Relaxed structures from a DFT study of the etch step Cl2(g) → Cl (on 1 As) + Cl (on 1 Ga) (Cl2 breaking its Cl-Cl bond) on bare In0.5Ga0.5As(110)

They can include metastable forms, forms that only their symmetry keeps from distorting, and reference structures, such as a clean host or a free molecule. Many lattices were held, and may come from another functional. Learned potentials proposed many of the starting structures, and made any amorphous part.

A slab (30 As, 2 Cl, 15 Ga and 15 In atoms), relaxed in r2SCAN+rVV10 with the first 24 atoms held:
62
Lattice="10.1604 0 0 -0.0606 14.3474 0 0 0 25" pbc="T T F"
As 9.29 2.441 6
As 2.495 7.223 6.001
As 5.863 12.005 6.002
As 2.868 0.101 6.187
As 6.235 4.884 6.186
As 9.6 9.665 6.185
In 0.324 0.246 6.726
In 3.692 5.027 6.726
In 7.057 9.808 6.729
Ga 7.025 2.679 6.833
Ga 0.23 7.46 6.834
Ga 3.598 12.243 6.835
As 5.894 1.146 8.337
In 0.028 3.471 8.277
As 9.26 5.927 8.338
In 3.393 8.253 8.278
As 2.467 10.711 8.339
In 6.761 13.036 8.279
Ga 3.418 1.101 8.382
Ga 6.785 5.884 8.382
Ga -0.008 10.668 8.379
As 2.648 3.445 8.492
As 6.013 8.226 8.495
As 9.381 13.01 8.493
As 5.908 4.726 10.396
As 9.292 9.555 10.443
As 2.57 0.001 10.453
In 6.87 2.283 10.478
As 9.493 2.28 10.546
Ga 3.424 4.685 10.495
In 0.046 7.094 10.49
As 2.672 7.054 10.539
Ga 6.806 9.472 10.492
As 6.046 11.84 10.542
In 3.419 11.885 10.487
Ga 0.023 14.257 10.49
As 2.568 3.531 12.515
As 5.893 8.279 12.488
As 9.268 13.098 12.485
As 6.081 1.042 12.618
Ga 0.101 3.446 12.62
In 6.828 5.813 12.592
As 9.448 5.787 12.643
Ga 3.424 8.25 12.592
As 2.648 10.599 12.638
Ga 6.803 13.027 12.608
In 3.457 1.062 12.733
In 0.019 10.642 12.703
Ga 0.306 7.406 14.144
Ga 7.162 2.515 14.232
In 7.02 9.833 14.237
Ga 3.708 12.185 14.154
In 0.31 0.252 14.267
In 3.667 5.111 14.263
As 9.513 2.62 14.817
As 2.648 7.435 14.796
As 6.053 12.176 14.8
As 6.162 4.767 15.009
As 9.485 9.45 14.977
As 2.719 14.23 15.008
Cl 5.817 2.388 16.181
Cl 5.722 0.46 17.443

A slab (30 As, 2 Cl, 15 Ga and 15 In atoms), relaxed in r2SCAN+rVV10 with the first 24 atoms held:
62
Lattice="10.1604 0 0 -0.0606 14.3474 0 0 0 25" pbc="T T F"
As 9.29 2.441 6
As 2.495 7.223 6.001
As 5.863 12.005 6.002
As 2.868 0.101 6.187
As 6.235 4.884 6.186
As 9.6 9.665 6.185
In 0.324 0.246 6.726
In 3.692 5.027 6.726
In 7.057 9.808 6.729
Ga 7.025 2.679 6.833
Ga 0.23 7.46 6.834
Ga 3.598 12.243 6.835
As 5.894 1.146 8.337
In 0.028 3.471 8.277
As 9.26 5.927 8.338
In 3.393 8.253 8.278
As 2.467 10.711 8.339
In 6.761 13.036 8.279
Ga 3.418 1.101 8.382
Ga 6.785 5.884 8.382
Ga -0.008 10.668 8.379
As 2.648 3.445 8.492
As 6.013 8.226 8.495
As 9.381 13.01 8.493
As 5.911 4.724 10.396
As 9.296 9.556 10.445
As 2.572 0 10.452
In 6.874 2.282 10.476
As 9.497 2.279 10.546
Ga 3.427 4.684 10.495
In 0.048 7.094 10.49
As 2.675 7.053 10.538
Ga 6.811 9.466 10.495
As 6.049 11.838 10.544
In 3.422 11.884 10.488
Ga 0.025 14.255 10.493
As 2.574 3.526 12.515
As 5.9 8.272 12.49
As 9.275 13.096 12.489
As 6.09 1.034 12.614
Ga 0.108 3.445 12.62
In 6.831 5.805 12.593
As 9.45 5.784 12.64
Ga 3.432 8.247 12.592
As 2.655 10.597 12.639
Ga 6.81 13.018 12.612
In 3.464 1.057 12.732
In 0.027 10.638 12.707
Ga 0.313 7.4 14.14
Ga 7.172 2.505 14.224
In 7.029 9.825 14.238
Ga 3.712 12.181 14.162
In 0.314 0.254 14.272
In 3.677 5.107 14.26
As 9.518 2.622 14.82
As 2.653 7.429 14.794
As 6.059 12.164 14.802
As 6.169 4.764 15.015
As 9.495 9.444 14.978
As 2.724 14.229 15.009
Cl 5.831 2.38 16.164
Cl 5.734 0.419 17.392

A slab (30 As, 2 Cl, 15 Ga and 15 In atoms), relaxed in r2SCAN+rVV10 with the first 24 atoms held:
62
Lattice="10.1604 0 0 -0.0606 14.3474 0 0 0 25" pbc="T T F"
As 9.29 2.441 6
As 2.495 7.223 6.001
As 5.863 12.005 6.002
As 2.868 0.101 6.187
As 6.235 4.884 6.186
As 9.6 9.665 6.185
In 0.324 0.246 6.726
In 3.692 5.027 6.726
In 7.057 9.808 6.729
Ga 7.025 2.679 6.833
Ga 0.23 7.46 6.834
Ga 3.598 12.243 6.835
As 5.894 1.146 8.337
In 0.028 3.471 8.277
As 9.26 5.927 8.338
In 3.393 8.253 8.278
As 2.467 10.711 8.339
In 6.761 13.036 8.279
Ga 3.418 1.101 8.382
Ga 6.785 5.884 8.382
Ga -0.008 10.668 8.379
As 2.648 3.445 8.492
As 6.013 8.226 8.495
As 9.381 13.01 8.493
As 5.929 4.714 10.395
As 9.291 9.539 10.432
As 2.568 0.013 10.467
In 6.847 2.253 10.54
As 9.477 2.276 10.546
Ga 3.451 4.653 10.508
As 2.683 7.033 10.527
In 0.058 7.073 10.494
Ga 6.816 9.495 10.458
As 6.028 11.846 10.522
In 3.401 11.908 10.469
Ga 0.021 14.267 10.498
As 5.884 8.231 12.361
As 2.556 3.512 12.519
Ga 6.847 13.149 12.466
As 9.302 13.113 12.528
Ga 0.078 3.419 12.64
In 6.793 5.762 12.643
As 9.435 5.774 12.623
Ga 3.423 8.198 12.596
As 2.606 10.554 12.583
In 3.51 1.06 12.737
In -0.025 10.629 12.688
As 6.13 1.101 12.771
Ga 0.373 7.318 14.126
Ga 3.437 12.18 14.148
In 7.173 9.413 14.221
In 0.277 0.307 14.349
In 3.732 5.022 14.287
As 5.9 11.756 14.328
Ga 7.059 2.514 14.676
As 9.528 2.662 14.848
As 2.699 7.373 14.792
As 6.196 4.81 14.978
As 9.594 9.392 15.015
As 2.713 14.247 15.058
Cl 6.723 12.705 16.116
Cl 6.307 1.632 16.548

A slab (30 As, 2 Cl, 15 Ga and 15 In atoms), relaxed in r2SCAN+rVV10 with the first 24 atoms held:
62
Lattice="10.1604 0 0 -0.0606 14.3474 0 0 0 25" pbc="T T F"
As 9.29 2.441 6
As 2.495 7.223 6.001
As 5.863 12.005 6.002
As 2.868 0.101 6.187
As 6.235 4.884 6.186
As 9.6 9.665 6.185
In 0.324 0.246 6.726
In 3.692 5.027 6.726
In 7.057 9.808 6.729
Ga 7.025 2.679 6.833
Ga 0.23 7.46 6.834
Ga 3.598 12.243 6.835
As 5.894 1.146 8.337
In 0.028 3.471 8.277
As 9.26 5.927 8.338
In 3.393 8.253 8.278
As 2.467 10.711 8.339
In 6.761 13.036 8.279
Ga 3.418 1.101 8.382
Ga 6.785 5.884 8.382
Ga -0.008 10.668 8.379
As 2.648 3.445 8.492
As 6.013 8.226 8.495
As 9.381 13.01 8.493
As 5.928 4.715 10.397
As 9.291 9.539 10.434
As 2.569 0.012 10.467
In 6.847 2.255 10.54
As 9.477 2.275 10.545
Ga 3.449 4.656 10.507
As 2.68 7.035 10.528
In 0.055 7.072 10.495
Ga 6.816 9.493 10.461
As 6.027 11.844 10.519
In 3.401 11.906 10.47
Ga 0.021 14.266 10.498
As 5.883 8.23 12.363
As 2.557 3.513 12.517
As 9.302 13.113 12.527
Ga 6.846 13.151 12.46
Ga 0.082 3.422 12.636
As 9.432 5.775 12.624
Ga 3.422 8.196 12.599
As 2.605 10.551 12.583
In 3.51 1.061 12.735
In 6.79 5.759 12.651
In -0.025 10.628 12.69
As 6.132 1.103 12.775
Ga 0.369 7.318 14.129
Ga 3.437 12.179 14.147
In 7.171 9.417 14.22
In 0.28 0.31 14.343
In 3.728 5.02 14.288
As 5.898 11.761 14.324
Ga 7.071 2.505 14.685
As 9.537 2.666 14.845
As 2.696 7.371 14.796
As 6.191 4.798 14.983
As 9.592 9.393 15.016
As 2.715 14.247 15.055
Cl 6.705 12.748 16.096
Cl 6.363 1.647 16.587

A slab (30 As, 2 Cl, 15 Ga and 15 In atoms), relaxed in r2SCAN+rVV10 with the first 24 atoms held:
62
Lattice="10.1604 0 0 -0.0606 14.3474 0 0 0 25" pbc="T T F"
As 9.29 2.441 6
As 2.495 7.223 6.001
As 5.863 12.005 6.002
As 2.868 0.101 6.187
As 6.235 4.884 6.186
As 9.6 9.665 6.185
In 0.324 0.246 6.726
In 3.692 5.027 6.726
In 7.057 9.808 6.729
Ga 7.025 2.679 6.833
Ga 0.23 7.46 6.834
Ga 3.598 12.243 6.835
As 5.894 1.146 8.337
In 0.028 3.471 8.277
As 9.26 5.927 8.338
In 3.393 8.253 8.278
As 2.467 10.711 8.339
In 6.761 13.036 8.279
Ga 3.418 1.101 8.382
Ga 6.785 5.884 8.382
Ga -0.008 10.668 8.379
As 2.648 3.445 8.492
As 6.013 8.226 8.495
As 9.381 13.01 8.493
As 5.91 4.725 10.396
As 9.298 9.556 10.446
In 6.874 2.283 10.477
As 9.497 2.281 10.547
Ga 3.425 4.686 10.495
In 0.048 7.093 10.491
As 2.675 7.056 10.54
Ga 6.813 9.468 10.493
As 6.045 11.837 10.543
In 3.419 11.878 10.491
Ga 0.023 14.256 10.493
As 2.511 14.343 10.451
As 2.568 3.527 12.512
As 5.898 8.277 12.49
As 9.266 13.098 12.488
As 6.084 1.037 12.614
Ga 0.1 3.448 12.624
In 6.832 5.811 12.591
As 9.45 5.789 12.644
Ga 3.43 8.25 12.596
As 2.655 10.601 12.649
Ga 6.798 13.022 12.612
In 3.459 1.058 12.729
In 0.025 10.643 12.707
Ga 0.315 7.405 14.146
Ga 7.166 2.511 14.224
In 7.026 9.825 14.242
Ga 3.713 12.186 14.174
In 0.311 0.252 14.268
In 3.676 5.106 14.255
As 9.513 2.618 14.821
As 2.656 7.428 14.798
As 6.06 12.169 14.808
As 6.168 4.758 15.006
As 9.494 9.45 14.98
As 2.72 14.236 15.011
Cl 5.804 2.375 16.168
Cl 5.679 0.442 17.411
